InGaZnO4 (P2/m), tin-on-gallium substitution (Sn_Ga), ordered cation sublattice, most stable configuration taken separately for each charge state; hybrid DFT (HSE06) (remark: not checked against measurements); relaxation volume (charge state +1, electron reservoir at the VBM): 9.6 Å^3; charge-state +1 relaxation volume, Fermi level pinned to the conduction band edge: 13.3 Å^3; strain derivative of the defect formation energy, dE_f/dε, for biaxial tension in the (001) plane, q = +1, E_F at the VBM: 13 meV/%; formation energy strain slope, uniaxial tension ∥ [100], q = +1, E_F − E_VBM = 0: -4 meV/%
Ta(CH3)3Cl2(a) → Ta(CH3)3Cl(a) + Cl(a) on the Al-terminated (110) face of Al3Ta; harmonic transition-state theory on r2SCAN+rVV10//rev-vdW-DF2 (remark: the same calculation in rev-vdW-DF2 missed its lab check on barriers); log10 of the reverse reaction rate per site in s⁻¹ at unit coverages and 300 °C: -4.6; log10 of the reactive sticking probability at 300 °C: -3.3
a-SiO2 with a surface OH coverage of 4.1 per nm², reaction O-H* + MoO2Cl2 → O-MoO2Cl* + HCl at a full inhibitor layer of 1,2,4-triazole (bound by triazole + OH* → C2H2N3* + H2O; 3.4 per nm²), 1.45 nm² surface unit cell, gas-phase pressure of 10 Pa; transition-state theory on r2SCAN+rVV10 (remark: not checked against measurements; one patch of a glass that a learned potential made; the slab has a lower form; with estimated vibrations); log10 of the first-order pre-exponential factor for reaction of the adsorbed species in s⁻¹ at 400 °C: 13.2; base-10 logarithm of the unimolecular rate constant from the adsorbed state in s⁻¹ at 400 °C: -5.6
wet-etch step in which HF in water breaks the Al-F bond of AlF2(H2O)3-F, explicit solvation by 3 further H2O, 1 mol dm⁻³ etchant, mechanism in which the metal first coordinates the new ligand; ωB97M-V/C-PCM//B3LYP-D4 (remark: this method missed its lab check; ωB97M-V's barriers on metals are below measured ones); activation free energy at 25 °C (largest rise from the reactants or any earlier minimum): 26.9 kJ/mol; decadic logarithm of the Eyring–Polanyi rate per bond in s⁻¹ at 25 °C with etchant at 1 mol dm⁻³: 8.1
interstitial C near the interface of SiO2 on the polar faces of 4H-SiC, 1.0 Å into the amorphous SiO2 from interface 1, the Si face, (0001), of 4H-SiC against SiO2, bonded to 1 H + 1 O + 1 Si at charge +2, bonded to 1 O + 3 Si at charge -2; DFT (r2SCAN) (remark: one site in one model; one charge is only metastable; includes a wider rearrangement of the stack; the same calculation in HSE06 missed its lab check); defect level (-1/-2) above E_V of 4H-SiC: 3.26 eV
stack of α-In2Se3 (fourfold side up), α-In2Se3 (fourfold side down) and α-In2Se3 (fourfold side down) (bottom to top) in AcBbA BcCaB CaAbC stacking, stacking sequence read from the bottom up, capital letters denote anions; DFT-LDA (remark: not checked against measurements; rough, as the gap is nearly or fully closed); absolute VBM position (referenced to the vacuum above): -6.484 eV; E_C − E_vac,top: -6.562 eV
gas-phase reaction Mg(OiPr)2 → MgH(OiPr) + Me2CO; ωB97M(2)//PBE0-D3(BJ) (remark: not checked against measurements); molar enthalpy of reaction, Δ_rH_m, at 298 K: 150.7 kJ/mol
p(2×1)-O/Mo(110) (0.5 ML, threefold hollow), C atom (bonded to 3 H and C) of intact adsorbed RuCpEt(CO)2, at a coverage of 0.89/nm²; PBEsol ΔSCF on r2SCAN+rVV10 geometries (remark: its lab check passed, but had no case like this); C 1s core-electron binding energy (CEBE) from E_F on a scale anchored to one measured line: 284.30 eV
Cr3Si-type Mo3Sn, after r2SCAN structural relaxation; r2SCAN + Boltzmann transport with a constant relaxation time (remark: this method missed its lab check on Hall coefficients for a constant mean free path; the mean Hall coefficient's sign depends on the scattering that is assumed); weak-field ordinary Hall coefficient at 295 K: 0.763 ×10⁻¹⁰ m³/C
InP, hydrogen-on-phosphorus substitution (H_P), BTE-RTA, T = 300 K, off-centre H with q = +2, n_def = 1 × 10^20 cm^-3, phonon–electron scattering omitted; PBEsol (partly with r2SCAN force constants) + T-matrix and Boltzmann transport (remark: the same calculation in r2SCAN missed its lab check on dopants that give free carriers; the defect's scattering is probably a little low); cut-off frequency below which phonon modes account for 50% of the lattice heat conduction: 0.72 THz; phonon mean free path at 50% cumulative thermal conductivity: 450 nm
gaseous SiF3(OAc)⁺, doublet, cation of: (acetato)trifluorosilane; ωB97X-D3(BJ); centre-to-ligand Si–F distance: 1.553 Å; shortest distance from the central silicon atom to a ligand oxygen atom: 1.721 Å; maximum Si–O distance (central atom to ligand): 3.081 Å; smallest F–Si–F bond angle: 112 deg; maximum bond angle θ(F-Si-F): 115 deg; smallest angle between Si–F and Si–O bonds at the same Si atom: 80 deg
AlN, gallium-on-aluminum substitution (Ga_Al); r2SCAN with HSE06 band edges; only thermodynamically stable charge state: 0.00 e
the gas-phase reaction SiH3(OH) → SiH3 + OH; r2SCAN-D4//PBE0-D3(BJ) (remark: not checked against measurements); bond dissociation enthalpy (BDE) at 298 K: 488.3 kJ/mol
Hf0.5Zr0.5O2:Sc (Pca2₁, 6.25% cation-site substitution, 1.56% of O sites vacant for charge balance), biaxially strained (-1%) (001) film, one Hf15Zr15Sc2O63 special quasi-random supercell, monodomain state, direction 1 the long axis and direction 3 the polar axis, with P measured from fluorite; DFT-LDA (remark: not checked against measurements); stiffness matrix element C11: 428 GPa; stiffness matrix element C22: 403 GPa; stiffness matrix element C33: 410 GPa; stiffness matrix element C23: 147 GPa; stiffness matrix element C13: 144 GPa; stiffness matrix element C12: 190 GPa
Si-O bond breaking by NH2O⁻(aq) in SiO2 modeled as a Si(OSiH3)2F-OSiH3 cluster, 3 additional explicit H₂O, etchant at 1 mol L⁻¹, associative reaction path; PBE0-D3(BJ)/SMD//B3LYP-D4 (remark: this method missed its lab check); complexation free energy at 25 °C (reactant complex minus separated reactants): 29.0 kJ/mol; Gibbs free energy of the first transition state (Si-O bond formation and H transfer) relative to the separated reactants at 25 °C: 47.5 kJ/mol; Gibbs free energy at 25 °C of adduct intermediate Int1 referenced to the infinitely separated reactants: -26.0 kJ/mol; G(TS2) − ΣG(isolated reactants) for the Si–O bond-forming step at 25 °C: 18.4 kJ/mol; ΔG of the second intermediate vs. separated reactants (adduct, 25 °C): 1.9 kJ/mol; ΔG‡ for Si-O bond cleavage via TS3 measured from the separated reactants at 25 °C: 30.4 kJ/mol
a free-standing (111) film of 8 cation layers cut from monoclinic (P21/c) Hf0.5Zr0.5O2, Hf and Zr in alternate planes, with 4 × (O replaced by 2 F) on each face per 49 Å² cell; r2SCAN+rVV10 (remark: not checked against measurements); interlayer spacing between cation layers 1 and 2 (numbered from the surface with the higher vacuum level): 2.906 Å; interlayer spacing between cation layers 2 and 3 (numbered from the surface with the higher vacuum level): 2.825 Å; interlayer spacing between cation layers 3 and 4 (numbered from the surface with the higher vacuum level): 2.825 Å; interlayer spacing between cation layers 4 and 5 (numbered from the surface with the higher vacuum level): 2.824 Å; interlayer spacing between cation layers 5 and 6 (numbered from the surface with the higher vacuum level): 2.826 Å; interlayer spacing between cation layers 6 and 7 (numbered from the surface with the higher vacuum level): 2.826 Å